First-principles data

Within r2SCAN, Cu2Hf2Ni5 (No. 12) is found to have a ρλ product along the least favorable axis of 27.6 ×10⁻¹⁶ Ω m².
CoCuGaNi (No. 216) was studied in r2SCAN, where its relative change in magnetic moment per unit volumetric strain, (dM/M)/(dV/V) equals 1.37 and its bulk modulus equals 167 GPa.